Relaxed structures from a DFT study of Co substituting for Si at the (211) twin boundary in C11b MoSi2

They can include metastable forms and reference structures, such as a clean host or a free molecule. Learned potentials proposed many of the starting structures, and made any amorphous part.

A slab (CoMo54Si107, net moment 2.5 μB), relaxed in r2SCAN with the first 27 atoms held:
162
Lattice="9.3072 3.9741 0 -2.8638 7.9482 0 0 0 37.88" pbc="T T F"
Si 3.594 4.459 16.245
Si -1.418 8.433 16.245
Si 5.742 8.433 16.245
Mo 1.453 3.088 16.674
Mo 3.601 7.062 16.674
Mo 5.749 11.036 16.674
Si 1.408 5.668 17.004
Si 8.568 5.668 17.004
Si 3.556 9.642 17.004
Si 2.414 1.414 18.241
Mo 4.373 2.893 18.238
Si -0.395 4.103 18.222
Si 6.764 4.103 18.222
Si 4.562 5.388 18.241
Mo -0.639 6.867 18.238
Mo 6.521 6.867 18.238
Si 1.752 8.077 18.222
Si 6.71 9.362 18.241
Si 1.387 5.667 19.472
Si 8.547 5.667 19.472
Si 3.535 9.641 19.472
Mo 1.431 3.083 19.799
Mo 3.579 7.056 19.799
Mo 5.727 11.031 19.799
Si 3.576 4.454 20.228
Si -1.435 8.428 20.228
Si 5.724 8.428 20.228
Si 2.682 2.358 6.5
Si 4.83 6.332 6.5
Si 6.977 10.306 6.5
Mo 0.689 0.852 6.986
Mo 2.837 4.826 6.986
Mo 4.985 8.8 6.986
Si 0.677 3.493 7.382
Si 7.837 3.493 7.382
Si 2.825 7.467 7.382
Si 0.742 5.976 7.827
Si 7.902 5.976 7.827
Si 2.89 9.951 7.827
Mo -1.43 4.635 8.3
Mo 5.73 4.635 8.3
Mo 0.718 8.609 8.3
Si 3.605 3.22 8.678
Si -1.406 7.194 8.678
Si 5.753 7.194 8.678
Si 1.425 1.798 9.207
Si 3.573 5.772 9.207
Si 5.721 9.746 9.207
Mo 1.433 4.366 9.72
Mo 8.592 4.366 9.72
Mo 3.58 8.34 9.72
Si -0.712 2.965 10.15
Si 6.447 2.965 10.15
Si 1.436 6.939 10.15
Si -0.714 5.507 10.583
Si 6.445 5.508 10.583
Si 1.433 9.482 10.583
Mo 4.307 4.109 11.089
Mo -0.705 8.084 11.089
Mo 6.455 8.084 11.089
Si 2.161 2.71 11.556
Si 4.309 6.684 11.556
Si 6.457 10.659 11.556
Si 0.007 1.279 12.024
Si 2.155 5.253 12.024
Si 4.303 9.227 12.024
Mo 0.008 3.852 12.501
Mo 7.167 3.852 12.501
Mo 2.155 7.826 12.501
Si 5.029 2.456 12.981
Si 0.018 6.43 12.981
Si 7.177 6.43 12.981
Si 5.014 4.998 13.399
Si 0.003 8.972 13.4
Si 7.162 8.972 13.399
Mo 2.876 3.588 13.909
Mo -2.136 7.562 13.909
Mo 5.023 7.562 13.909
Si 0.733 2.193 14.389
Si 2.881 6.167 14.389
Si 5.028 10.141 14.389
Si 0.699 4.723 14.807
Si 7.859 4.723 14.807
Si 2.847 8.697 14.807
Mo 5.726 3.331 15.302
Mo 0.714 7.305 15.302
Mo 7.874 7.305 15.302
Si 3.62 1.927 15.788
Si -1.392 5.901 15.788
Si 5.768 5.901 15.788
Si 3.603 1.923 20.685
Si -1.41 5.898 20.686
Si 5.75 5.898 20.685
Mo 5.707 3.325 21.182
Mo 0.696 7.299 21.182
Mo 7.855 7.299 21.182
Si 0.68 4.717 21.665
Si 7.839 4.717 21.666
Si 2.828 8.69 21.666
Si 0.712 2.186 22.085
Si 2.861 6.16 22.085
Si 5.009 10.135 22.085
Mo 2.854 3.582 22.563
Mo -2.159 7.556 22.563
Mo 5.001 7.556 22.563
Si 4.993 4.995 23.071
Si -0.019 8.969 23.072
Si 7.138 8.969 23.073
Si 5.01 2.453 23.489
Si -0.002 6.428 23.488
Si 7.157 6.428 23.491
Mo -0.01 3.848 23.984
Mo 7.149 3.848 23.988
Mo 2.142 7.822 23.988
Si -0.012 1.271 24.46
Si 2.137 5.244 24.458
Si 4.285 9.218 24.455
Si 2.135 2.708 24.924
Si 4.284 6.68 24.927
Si 6.43 10.655 24.929
Mo 4.285 4.102 25.378
Mo -0.732 8.081 25.374
Mo 6.426 8.079 25.378
Si -0.727 5.505 25.853
Si 6.436 5.506 25.859
Si 1.421 9.479 25.855
Si -0.728 2.963 26.326
Si 6.436 2.959 26.328
Si 1.416 6.927 26.323
Mo 1.418 4.361 26.783
Mo 8.579 4.359 26.795
Mo 3.576 8.332 26.804
Si 1.403 1.792 27.291
Si 3.57 5.746 27.299
Si 5.707 9.727 27.306
Si 3.559 3.217 27.741
Si -1.443 7.193 27.735
Si 5.707 7.19 27.758
Mo -1.456 4.622 28.16
Mo 5.724 4.616 28.174
Mo 0.693 8.591 28.154
Si 0.682 6.027 28.704
Si 7.861 6.029 28.672
Si 2.846 9.997 28.686
Si 2.772 7.435 29.089
Si 0.726 3.489 29.203
Si 7.898 3.457 29.213
Mo 2.846 4.853 29.547
Mo 0.686 0.916 29.566
Mo 5.005 8.841 29.647
Si 2.824 2.261 30.047
Si -2.135 6.254 30.047
Si 5.135 6.218 30.122
Si 4.973 3.73 30.494
Si -0.055 7.731 30.545
Si 7.179 7.723 30.502
Mo -0.05 5.122 30.896
Mo 7.187 5.078 30.915
Mo 2.098 9.095 30.893
Co 3.293 6.883 31.18
Si -0.108 2.627 31.384
Si 4.104 10.558 31.412
